PBEsol gives manganese on the Al sublattice at the Σ3 (112)[1-10] symmetric tilt grain boundary in RuAl with the CsCl structure (1.15 solute atoms per nm²) (remark: not checked against measurements) a segregation energy from the same sort of site in bulk RuAl (negative if bound) at the most stable site of -0.24 eV.